| Compound | Space group | Case | Functional | Remark | E_surf [J/m²] |
|---|---|---|---|---|---|
| YSeF | P6_3/mmc | (10-10) surface plane, thickness t = 10.5 Å | vdW-DF3-opt1 | doubtful: it includes the strain energy of another functional's geometry | 1.08 |
| BaMg2Au | Cmcm | (001) surface plane, thickness t = 16.8 Å | PBEsol | - | 0.73 |